Computed values

monoclinic BiAlSe in P2₁/m, No. 11 (-2.4% [010] uniaxial strain) was studied in r2SCAN+D3(BJ), where its calculated lowest direct band-gap energy E_dir equals 0.814 eV. Within r2SCAN+rVV10, Bi4SeTe5 in R-3m (-1.6% uniaxial strain along [1-100]) (remark: without LO-TO splitting) is found to have a top zone-centre optical mode of 155 cm-1.